DFT results

HSE06 hybrid DFT gives the manganese–oxygen complex (Mn_{Ga}–O_{N}) in hexagonal GaN (charge +1, spin 2, about Cs symmetry, nucleus: Ga with 4 N at 1.94 to 1.98 Å, 3.24 Å from the atom with the most spin) (remark: the isotropic part lacks core polarization) an isotropic hf interaction constant a of ⁶⁹Ga of 15.2 MHz and an anisotropic part (A∥ − a_iso)/2 of the ⁶⁹Ga hyperfine interaction of 0.88 MHz.